Simulation summary

[DD-RSH-CAM] InAl3P4 (P-43m, No. 215), Er replacing In, an ordered alloy: only stable charge = 0.00 e
[DD-RSH-CAM] tetragonal BaTiO3 (P4mm), Pb on Ba's site (remark: the perfect host is probably unstable at 0 K; a further charge may be stable): only stable charge = 0.00 e
[HSE06] In3AlAs4 (P-43m, No. 215), Sc replacing Al, an ordered alloy: only stable charge = 0.00 e
[HSE06] Ga7AlAs8 (F-43m, No. 216), In replacing Ga, an ordered alloy, on the 24g site with 4 As neighbours at a mean 2.46 Å: only stable charge = 0.00 e
[HSE06] zincblende indium antimonide, vanadium replacing In (remark: this method missed its lab check): only stable charge = 0.00 e
[HSE06] MgZn7Se8 (F-43m), S on Se's site, an ordered alloy, on the 16e site with 3 Zn + 1 Mg neighbours at a mean 2.47 Å: only stable charge = 0.00 e
[DD-RSH-CAM] InAlP2 (P-4m2), La on Al's site: only stable charge = 0.00 e
[r2SCAN+rVV10 with HSE06 band edges] Ge4Se3S (P-1, No. 2), Mn replacing Ge, an ordered alloy, on the 2i site with 1 S + 2 Se neighbours at a mean 2.53 Å (remark: a further charge may be stable; this method missed its lab check): only stable charge = 0.00 e
[r2SCAN+rVV10 with HSE06 band edges] rhombohedral bismuth(III) selenide (R-3m, No. 166), Ga replacing Bi (remark: a further charge may be stable; this method missed its lab check): only stable charge = 0.00 e
[DD-RSH-CAM] Mg3CdTe4 (P-43m, No. 215), Se replacing Te, an ordered alloy: only stable charge = 0.00 e
[r2SCAN+rVV10 with HSE06 band edges] α-antimony(III) telluride, Er replacing Sb (remark: this method missed its lab check): only stable charge = 0.00 e
[DD-RSH-CAM] zinc-blende ZnSe (F-43m), Cd on Zn's site: only stable charge = 0.00 e
[r2SCAN with HSE06 band edges] PZT 50/50 (Pb2ZrTiO6) (R3m, No. 160), interstitial Li (remark: a lower state may be missing; a further charge may be stable): only stable charge = 1 e
[HSE06] zinc-blende AlP (F-43m), Sc on Al's site: only stable charge = 0.00 e